{"formula": "wurtzite GaN", "sg": "P6₃mc", "case": "Sc_Ga-Fᵢ associate, charge 0, spin 1/2, about Cs symmetry, nucleus: Ga with 4 N at 1.89 to 1.96 Å, 1.89 Å from the atom with the most spin", "xc": "HSE06 hybrid DFT", "remark": "this charge is never the stable one; the isotropic part lacks core polarization", "isotropic ⁶⁹Ga hyperfine coupling a [MHz]": -103, "axial ⁶⁹Ga hyperfine coupling b (A∥ = a + 2b) [MHz]": 2.86}
{"formula": "fluorinated monoclinic ZrO2(-111), with 18.0 F per nm²", "case": "reaction Zr(NMe2)4* → Zr vacancy + Zr(NMe2)4(g) at a top Zr atom (originally bonded to 6 F; already out on the surface, 6.4 Å from its lattice site), in a rebuilt form of the surface, 1.33 nm² cell", "xc": "ωB97M-V//r2SCAN+rVV10", "remark": "not checked against measurements; includes a rearrangement of the surface; the surface has many rebuilt forms, and lower ones may exist; the surface is metastable, as it has a lower form", "desorption energy of the etch product [eV]": 3.66}
{"formula": "bilayer of GaSe-type GaInS2 (S-Ga-In-S from the bottom) on PtSe2 in AbC BccB stacking", "case": "sites labeled bottom to top, uppercase for anions and lowercase for cations, strained to the same lattice parameter", "xc": "HSE06-D3(BJ) on r2SCAN+rVV10 geometries", "remark": "not checked against measurements", "electrostatic potential step (vacuum above minus below) [mV]": -401.8}
{"formula": "(101) surface of α-cristobalite SiO₂ with 4.9 Q³ silanols/nm²", "case": "band of the C-O stretch of CO bonded to Ru (the higher in wavenumber of 2 such; one mode per cell) at the reacting site after the step Ru(chd)(CO)3 → Ru(chd)(CO)2* + CO (chd = 1,3-cyclohexadiene), lateral cell size 1.6 nm²", "xc": "DFT (PBEsol)", "remark": "such values missed their lab check in r2SCAN+rVV10; the product may have lower forms", "harmonic wavenumber [cm-1]": 1962}
{"formula": "anatase O₂Ti", "case": "Fe_Ti center, net spin moment: 4 μB for charge 0, 5 μB for charge -1", "xc": "HISS", "remark": "such values missed their lab check", "emission width at 0 K (electron capture at charge 0) [eV]": 0.66}
{"formula": "a 5-atom Re cluster on bare WC(0001), ending in W", "case": "lowest form found, unreacted with the surface", "xc": "r2SCAN+rVV10", "remark": "this method missed its lab check", "binding energy per atom against isolated adatoms (positive if bound) [eV]": 0.45, "energy to detach one atom as an isolated adatom [eV]": 0.67, "energy per atom relative to the bulk metal [eV]": 1.24, "binding energy per atom against free atoms (positive if bound) [eV]": 6.72, "energy to split into adsorbed clusters of 3 and 2 atoms [eV]": 1.68}
{"formula": "β-Si₃N₄(0001) (NH₂: 6.0/nm², NH: 6.0/nm²)", "case": "reaction N-SiHCl2* + NH2 → N-SiCl2* + NH3 (hydrogen abstraction by a radical; following N-H* + SiHCl3 → N-SiHCl2* + HCl; the grafted Si is bonded to one NH of the surface), periodic cell with a 1.50 nm² cross section", "xc": "r2SCAN+rVV10", "remark": "no other adsorption site was searched", "zero-point correction to the adsorption energy before reaction [eV]": 0.04}
{"formula": "Mo(110) surface with a 1/2 ML (2×1) oxygen overlayer in threefold sites", "case": "C atom (in C3H7O; bonded to 3 H and C; one of 2 alike) of reacted Ti(OiPr)4 (split into C9H21O3Ti (on Mo and O) and C3H7O (on Mo)), areal coverage of 0.55 per square nanometer", "xc": "r2SCAN ΔSCF on r2SCAN+rVV10 geometries", "remark": "not checked against measurements; other products may be lower", "core-level C 1s binding-energy shift (relative to C bonded to 3 H and C in gaseous Ti(OiPr)4, after adding the adsorbate-free surface's work function) [eV]": -0.30, "initial-state part of the C 1s shift (relative to C bonded to 3 H and C in gaseous Ti(OiPr)4, after adding the adsorbate-free surface's work function) [eV]": 1.32, "final-state (screening) part of the C 1s shift (relative to C bonded to 3 H and C in gaseous Ti(OiPr)4, after adding the adsorbate-free surface's work function) [eV]": -1.62}